a free-standing (011) film of 8 cation layers cut from polar orthorhombic (Pca21) Hf0.5Zr0.5O2, polar axis c, Hf and Zr in alternate planes, with 2 × (OH⁻ added on the positive face and H⁺ added on the negative face) per 37 Å² cell by r2SCAN+rVV10 (remark: not checked against measurements; sensitive to the arrangement of H; the k-mesh can miss a band edge) → IE (positive polar face) 6.09 eV, ionisation potential at the negatively polarised face 5.24 eV, E_vac − E_CBM at the positive polar face 2.22 eV, electron affinity (negative polarization face) 1.37 eV, theoretical energy gap (counting any surface states) 3.87 eV
dimerized Si(100) (2×1) fully covered by NH₂/H pairs, one per dimer, with the NH₂ groups in line along one side of the row, Cl atom (no bond to the surface; accepting 2 H bonds from N) of reacted Cl2 (split into Cl (on Si) and Cl (with no bond to the surface)), at a coverage of 0.85/nm² by HSE06 ΔSCF on r2SCAN+rVV10 geometries (remark: not checked against measurements; other products may be lower) → Cl 2p3/2 core-level shift with respect to Cl bound to another Cl in gaseous Cl₂ -7.01 eV
Al3Pt2 [P-3m1, #164], off-center Cl on Al's site, the 2d Al site by RPBE (remark: not checked against measurements) → E_f − E_f,min for Cl sites, Pt-rich limit bounded by zero native defect formation energy 0.00 eV, E_f − E_f,min for Cl sites, Al-rich limit bounded by zero native defect formation energy 3.35 eV, E_f − E_f,min for Cl sites at mid-range chemical potentials 1.40 eV
CoO(tmeda) adsorbed on Co(0001), tmeda: tetramethylethylenediamine by rev-vdW-DF2 → shortest cobalt-cobalt bond from adsorbate to surface 2.28 Å, d(O_ads–Co_surf), shortest 1.93 Å, maximum Co–N bond distance in the adsorbate 2.18 Å, internal C-N bond length of the adsorbate 1.48 Å, d(C–C) in the adsorbate 1.51 Å, internal Co-O bond length of the adsorbate 2.00 Å
4H-silicon carbide, carbon vacancy neighboring an aluminum substitutional on silicon, 4H polytype, charge -2, spin 1/2, on the hexagonal site of Si and the quasi-cubic site of C, about Cs symmetry, nucleus: Al with 3 C at 2.05 to 2.11 Å and 1 Si at 2.64 Å, part of the defect, 2.74 Å from the atom with the most spin by HSE → aluminum-27 nuclear quadrupole coupling eQV_zz/h 8.64 MHz, asymmetry parameter of the electric-field-gradient (EFG) tensor 0.03, Voronoi atomic spin population ρ 0.097 electrons, PAW-sphere s spin population of the atom -0.002 electrons, p-projected spin magnetization within the atom's PAW sphere 0.008 electrons, d-projected spin magnetization within the atom's PAW sphere 0.016 electrons
amorphous Al2O3 with 7.2 OH per nm², reaction O-[C4H12NSi]* + MoCp2H2 → O-MoH(C5H5)2* + [C4H12NSi]H (MoCp2H2 = bis(cyclopentadienyl)dihydridomolybdenum) at a full inhibitor layer of bis(dimethylamino)dimethylsilane (bound by SiMe2(NMe2)2 + H* → SiC4H12N* + C2H7N; 1.8 per nm²), less one molecule per cell,, 1.11 nm² cell, gas at 10 Pa by transition-state theory on ωB97M-V//r2SCAN+rVV10 (remark: not checked against measurements; from a constrained structure, not a true saddle; one patch of a glass that a learned potential made; the slab has a lower form; with estimated vibrations) → common logarithm of the forward reaction rate coefficient (per second, from the adsorbed state) at 250 °C -21.0
clean ruthenium (0001) surface, reaction Ti(NMe2)4 → C8H23N4Ti* + H* (by C-H scission; Ti(NMe2)4 = tetrakis(dimethylamido)titanium) at a full inhibitor layer of acetylacetone (enol) (bound by Hacac → C5H7O2* + ½ H2; 2.5 per nm²), at a gas pressure of 10 Pa, in a 1.57 nm² simulation cell by transition-state theory on r2SCAN+rVV10 (remark: not checked against measurements; the inhibitors move aside, over an unknown barrier; with estimated vibrations) → lg(A/s⁻¹) for the forward reaction of the adsorbed reactant, T = 250 °C 8.1, common logarithm of the forward reaction rate coefficient (per second, from the adsorbed state) at 250 °C -4.2
the reaction Ta(HBr)(NH)Br* → Ta(NH)Br* + HBr* on N-terminated ε-TaN(10-11) by optB88-vdW//rev-vdW-DF2 (remark: the same calculation in rev-vdW-DF2 missed its lab check; the saddle is mainly another motion than the bond's breaking; further bonds break past the saddle) → transition-state energy relative to the adsorbed reactant 0.47 eV
amorphous In-Ga-O with In:Ga = 1:1, In atom (bonded to 6 O; 3.43 Å from the defect) at interstitial H (charge -1; as H on metal; nearest metals Ga at 1.7 Å, In at 2.0 Å, Ga at 3.3 Å, In at 3.3 Å and In at 3.4 Å) by r²SCAN (remark: such values missed their lab check, which had only other elements; a learned potential made the glass; usually not the lowest form at this charge) → quadrupole coupling constant C_Q of ¹¹⁵In -312 MHz, EFG tensor asymmetry 0.75
amorphous In-Zn oxide (In:Zn = 1:5), In atom (neighbours O at 2.06, 2.15, 2.17, 2.19 and 2.29 Å; nearest metal Zn at 3.02 Å; 5.62 Å from the defect) at an O vacancy (charge +1; the missing O was bonded to 1 In and 3 Zn; nearest metals Zn at 1.7 Å, Zn at 2.3 Å, Zn at 2.4 Å, In at 2.6 Å and Zn at 3.3 Å) by HSE06 on r2SCAN geometries (remark: a learned potential made the glass; this form is never the stable one in HSE06) → integrated s spin density within the atom's PAW sphere 0.003 electrons, p-projected spin density integrated over the atomic PAW sphere 0.002 electrons, local d spin magnetization in the PAW sphere 0.000 electrons
isolated system of one neutral tin atom and one neutral iodine atom, screened-to-unscreened ratio of the internuclear potential, for the lowest state found by scalar-relativistic r2SCAN (remark: not checked against measurements) → interatomic screening function at 2.4 Å separation -0.000155
hexagonal niobium disilicide, monocrystalline, zero surface specularity, mean over crystallographic orientations by r2SCAN + a Boltzmann size-effect model (remark: not checked against measurements; its bulk resistivity comes from a calculation that missed its lab check) → ρ(295 K) of a square wire, w = h = 5 nm 75.9 μΩ-cm, ρ(295 K) of a square wire, w = h = 10 nm 54.6 μΩ-cm, ρ(295 K) of a square wire, w = h = 20 nm 43.8 μΩ-cm, ρ(295 K) of a square wire, w = h = 50 nm 37.4 μΩ-cm
amorphous In-Ga-O with In:Ga = 1:5, O atom (bonded to 1 In and 2 Ga; 2.37 Å from the defect) at an O vacancy holding two H (charge 0; as two H on metals; the missing O was bonded to 3 Ga; nearest metals Ga at 2.0 Å, Ga at 2.0 Å, Ga at 2.5 Å, Ga at 3.2 Å and Ga at 3.6 Å) by r²SCAN (remark: not checked against measurements; a learned potential made the glass; with the core hole its sign may differ) → initial-state O 1s binding energy relative to the average for oxygen in the defect-free film -0.51 eV, initial-state contribution to the O 1s binding energy shift, referenced to the same atom with no defect present -0.19 eV
gaseous PtMe, name: methylplatinum by ωB97M-V//ωB97X-D3(BJ) (remark: not checked against measurements; spin-contaminated; lacks the spin-orbit correction) → adiabatic ionization energy 8.70 eV
NH₂/H-terminated AlN(10-10) (one NH₂ on each surface Al, one H on each surface N), band of the N-H stretch of weakly hydrogen-bonded NH bonded to three Al (2 modes per cell) at the reacting site before the step N-H* + HfCl4 → N-HfCl3* + HCl, 0.9 nm² supercell by GGA-PBEsol → intensity-weighted mean harmonic frequency 3138 cm⁻¹
hydroxylated m-HfO₂(-111) (2.3 terminal OH and 2.3 μ-OH per nm²), band of the torsion of OH bonded to Hf (one mode per cell) at the reacting site before the step O-H* + ZnEt2 → O-ZnEt* + C2H6, 1.3 nm² supercell by GGA-PBEsol (remark: not checked against measurements) → surface-normal component of the infrared intensity per cell 38 km/mol
SiBrCl2 adsorbed on Si-terminated hexagonal MoSi2(10-11) by rev-vdW-DF2 → net atoms-in-molecules (AIM) charge of the adsorbate -0.26 e, ΔΦ upon adsorption (1 adsorbate per 1.07 nm²) 0.31 eV, top harmonic vibrational frequency of the adsorbed species 511 cm⁻¹
baddeleyite (zirconia), oxygen vacancy, 3-coordinate O site, mean O–Zr bond length 2.09 Å, spin-only moments 1 μB (charge +1) and 0 μB (charge 0), charge 0 in a higher-lying local minimum by DD-r2SCAN (remark: the host also self-traps holes; such values missed their lab check) → E_em^vert (h⁺ capture, initial q = 0) 3.61 eV, Franck-Condon photoionization energy for hole release from charge +1 5.44 eV
structurally amorphous Al₂Ca, quenched from the melt, no thermal motion by PBEsol + Kubo-Greenwood (remark: the same calculation in r2SCAN missed its lab check on glasses; a learned potential made the glass) → ρ_0 164 μΩ-cm
gallium nitride, molybdenum interstitial, most stable configuration of each charge state by HSE (remark: not checked against measurements) → ε(2+/3+) − E_v 1.54 eV, rate of change with pressure of E_T − E_V for the (+3/+2) level -7 meV/GPa, pressure coefficient of the energy separation from the (+3/+2) level up to the CBM 46 meV/GPa
reaction MoH(Cp)* → Mo(Cp)* + H* on Mo(321) by r2SCAN+rVV10//rev-vdW-DF2 (remark: the same calculation in rev-vdW-DF2 missed its lab check) → transition-state energy relative to the adsorbed reactant 0.18 eV
isolated system of one neutral palladium atom and one neutral iridium atom, screened-to-unscreened ratio of the internuclear potential, for the lowest state found by scalar-relativistic r2SCAN (remark: not checked against measurements) → interatomic screening function at 0.4 Å separation 0.0622, interatomic screening function at 0.45 Å separation 0.0485, interatomic screening function at 0.5 Å separation 0.0383, interatomic screening function at 0.6 Å separation 0.0250, interatomic screening function at 0.7 Å separation 0.0167, interatomic screening function at 0.8 Å separation 0.0111
e + Ga(OH)₂ → OH + Ga(OH)+ + 2e (dissociative ionization, gas phase) by CCSD(T)//ωB97X-D3(BJ) (remark: not checked against measurements) → thermochemical threshold E_th(0 K) 11.81 eV
the aqueous conversion of [MgF(OH)(H2O)4] (distorted octahedral, singlet) to [MgF(OH)(H2O)3] (trigonal bipyramidal, singlet), balanced by liquid water by r2SCAN-D4/SMD//B3LYP-D4 with no outer waters (remark: not checked against measurements) → change in standard Gibbs free energy at 25 °C -2.6 kJ mol⁻¹
non-crystalline Al₂O₃ layer over a non-crystalline In₃GaZn₂O₈ underlayer, mean line of the regular In atoms inside the amorphous In3GaZn2O8 in a stack by PBEsol ΔSCF on HSE06 geometries (remark: one small model of the interface) → In 3d binding energy relative to gas-phase InCl₃ (solid referenced to the valence band maximum of amorphous In₃GaZn₂O₈, gas to the vacuum level) -10.10 eV
boron-doped Si₃Ge (P-4m2) containing 2.5×10²⁰ cm⁻³ of substitutional B_Ge (2.08% of that sublattice), neutral dopants arranged periodically in an ordered alloy, cell fixed to the undoped r2SCAN cell by r²SCAN (remark: not checked against measurements) → SOC-induced change in E_VBM − E_F (undoped host, rigid-band approximation, same hole concentration) 0.035 eV
the aqueous cleavage of the Si-O bond of Si(OH)2(O⁻)-OSiH3 (a cluster model of SiO2 in an alkali) by HF with H3O⁺, 3 further explicit waters, etchant at 1 mol/L, its parts already together, associative path by ωB97M-V/SMD//B3LYP-D4 (remark: this method missed its lab check) → Gibbs energy of activation at 25 °C taken as the largest increase from the reactants or any preceding minimum 32.2 kJ mol⁻¹, log10 of the Eyring rate constant per bond (s⁻¹) at 25 °C and 1 M preassociated etchant 7.2
cubic silver [Fm-3m, no. 225], pure shear stress on the (001) plane in the [100] direction by RPBE (remark: not checked against measurements) → γ_eng at τ_peak 10.5 %
α-cristobalite SiO₂(101) surface with 4.9 single silanol groups per nm², surface O atom (bonded to Si, and to Al of the adsorbate; accepting an H bond from O; 0.2 Å below the adsorbate-free surface's top heavy atom) beside the adsorbed product of the step O-AlMe2* + O3 → O-AlMe(CH2-OOOH)* (earlier: AlMe3 monomer binds at O-H and loses Me as CH4), at a coverage of 0.61/nm² by r2SCAN+rVV10 (remark: the product may have lower forms) → bonded O–Si distance 1.60 Å, surface–adsorbate O–Al bond length 1.76 Å, r(H···A) as hydrogen-bond acceptor from O–H 2.18 Å
In-Ga-Zn oxide (amorphous, 3:1:2 metal atomic ratio), O atom (bonded to 2 In and 1 Ga at 1.85 to 2.06 Å), quenched sample no. 5, free of defects by r²SCAN (remark: such values missed their lab check; a learned potential made the glass) → C_Q(¹⁷O) 5.91 MHz, EFG tensor asymmetry 0.12
gas-phase reaction RuCpCl(CO)2 → RuCpCl(CO) + CO by r2SCAN-D4//PBE0-D3(BJ) (remark: this method missed its lab check) → bond dissociation enthalpy at 298 K 176.3 kJ mol⁻¹
an interstitial O2 molecule in amorphous In-Zn oxide (In:Zn = 2:1), at a site beside a void where it rests at charge 0 as a triplet O2 molecule, with O bonded to no metal, and O bonded to no metal, Fermi level at the conduction band minimum, against O2 gas by HISS (remark: a learned potential made the glass; not checked against measurements, and a related check on crystals missed; without dispersion; one site in one model) → energy of formation for charge state 0 1.53 eV, energy of formation for charge state -1 0.14 eV, energy of formation for charge state -2 -0.47 eV